Computed values

| formula | space group | system | theory | remark | result |
|---|---|---|---|---|---|
| Cu2CoSn intermetallic | #63 | - | r²SCAN | doubtful | net magnetic moment 0.4 μB/atom |
| potassium aluminium tetrafluoride | #119 | - | AM05 | - | theoretical band gap 6.7 eV |
| FeCoPt4Ni2 intermetallic | #47 | superlattice period 2 + 2 | GGA-PBEsol | - | net magnetic moment 0.9 μB/atom |
| CdHgZn2Se2Te2 | #6 | superlattice period 1 + 1 | r²SCAN | doubtful: it includes the strain energy of another functional's geometry | formation energy -0.6 eV/atom |
| Ga3AlP2As2 | #8 | - | PET-OMat-S (machine-learned potential) | - | formation energy -0.4 eV/atom |
| VW intermetallic | #123 | superlattice period 3 + 3 | LDA | - | density of states within about 0.4 eV of the Fermi level 0.844 states/eV per atom |
| Co3Ge2 (cobalt germanide) | #187 | - | PET-OMat-S (machine-learned potential) | - | volume 13 Å³/atom |
| MnFeCo intermetallic | #107 | - | PET-OMat-S (machine-learned potential) | - | volume 12 Å³/atom |